{"formula": "M'-O₄TaTb", "xc": "r²SCAN", "mass per unit volume [g/cm³]": 9.05, "signed distance to the hull of all other phases (positive above) [meV per atom]": -70}
{"formula": "CaInSb", "sg": "Cmcm", "xc": "r2SCAN+rVV10", "mass per unit volume [g/cm³]": 4.99, "signed distance to the hull of all other phases (positive above) [meV per atom]": -11, "cohesion energy [eV/atom]": 3.33, "total DOS at the Fermi energy [per eV per atom]": 0.06}
{"formula": "Hf4TaN4", "sg": "I4/m", "xc": "r²SCAN", "mass per unit volume [g/cm³]": 14.06, "signed distance to the hull of all other phases (positive above) [meV per atom]": 77, "cohesion energy [eV/atom]": 7.52, "total DOS at the Fermi energy [per eV per atom]": 0.27}
{"formula": "Co₈Mn", "sg": "I4/mmm", "xc": "r²SCAN", "mass per unit volume [g/cm³]": 8.71, "signed distance to the hull of all other phases (positive above) [meV per atom]": 44, "cohesion energy [eV/atom]": 4.57, "total DOS at the Fermi energy [per eV per atom]": 0.59}
{"formula": "AlRh₂Y₂", "sg": "Immm", "xc": "r²SCAN", "mass per unit volume [g/cm³]": 6.79, "signed distance to the hull of all other phases (positive above) [meV per atom]": -20, "cohesion energy [eV/atom]": 5.49, "total DOS at the Fermi energy [per eV per atom]": 0.50}
{"formula": "SrAg5", "sg": "P6/mmm", "measured": "density = 8.16 g/cm³ (hexagonal)", "xc": "r²SCAN", "mass per unit volume [g/cm³]": 8.02, "signed distance to the hull of all other phases (positive above) [meV per atom]": -25, "cohesion energy [eV/atom]": 2.87, "total DOS at the Fermi energy [per eV per atom]": 0.38}
{"formula": "ordered Hf₀.₁₂₅Zr₀.₈₇₅O₂", "sg": "P1", "xc": "r²SCAN", "mass per unit volume [g/cm³]": 6.54, "signed distance to the hull of all other phases (positive above) [meV per atom]": 17, "cohesion energy [eV/atom]": 7.55}
{"formula": "Li₄Se₈Sn₃", "sg": "C2/m", "xc": "r²SCAN", "mass per unit volume [g/cm³]": 5.01, "signed distance to the hull of all other phases (positive above) [meV per atom]": 57, "cohesion energy [eV/atom]": 3.22}
{"formula": "SnTe₅", "sg": "C2", "xc": "r²SCAN", "mass per unit volume [g/cm³]": 6.31, "signed distance to the hull of all other phases (positive above) [meV per atom]": 72, "cohesion energy [eV/atom]": 2.45, "total DOS at the Fermi energy [per eV per atom]": 0.45}
{"formula": "CeO₈PbV₂", "sg": "I4̄m2", "xc": "r2SCAN+U", "mass per unit volume [g/cm³]": 5.48, "signed distance to the hull of all other phases (positive above) [meV per atom]": -3}
{"formula": "KMgP", "sg": "P4/nmm", "xc": "r2SCAN+rVV10", "mass per unit volume [g/cm³]": 2.12, "signed distance to the hull of all other phases (positive above) [meV per atom]": -172, "cohesion energy [eV/atom]": 2.91}
{"formula": "1T-TaTe₂", "sg": "P3̄m1", "measured": "TaTe2 (phase not stated): density = 9.4 g/cm³ (monoclinic)", "xc": "r2SCAN+rVV10", "mass per unit volume [g/cm³]": 8.83, "signed distance to the hull of all other phases (positive above) [meV per atom]": 39, "cohesion energy [eV/atom]": 4.84, "total DOS at the Fermi energy [per eV per atom]": 0.59}